initially clean W(110) with 10.6 Cl atoms added per nm², recoil ejection of WCl from the surface, kick along the outward normal to the group WCl as a whole, which has 10 W-W bonds to the surface and whose W lies 2.38 Å below the highest atom, 0.85 nm² cell at 0 K, one trajectory after a recoil of 10.86 eV by r2SCAN molecular dynamics → kinetic energy of the WCl along the normal (at 16.95 fs) 9.88 eV, kinetic energy of the WCl along the normal (at 35.48 fs) 8.35 eV, kinetic energy of the WCl along the normal (at 55.93 fs) 6.24 eV, kinetic energy of the WCl along the normal (at 77.99 fs) 4.29 eV, kinetic energy of the WCl along the normal (at 106 fs) 2.89 eV, kinetic energy of the WCl along the normal (at 141.72 fs) 1.80 eV